Calculated properties

Formula, Symmetry, Method, Remark, E_f [eV atom⁻¹]
ZrAgAl, P-6m2, GGA-PBEsol, -, -0.34
In3AlAs3P, R3m, rVV10, doubtful: it includes the strain energy of another functional's geometry, -0.25
CaLa2AlO, P4/mmm, DFT-LDA, -, -1.48
KVCl6, R-3, PET-OMAD-S (machine-learned potential), -, -1.28
Zr4FePd, P4/mmm, TM, doubtful: it includes the strain energy of another functional's geometry, -0.25
MnHfF6, Fm-3m, HSE06 hybrid DFT, -, -3.60
CaMg2Cu3, P4/mmm, r2SCAN+SOC, -, -0.01
cobalt cyanamide, P6_3/mmc, GGA-PBEsol, -, 0.21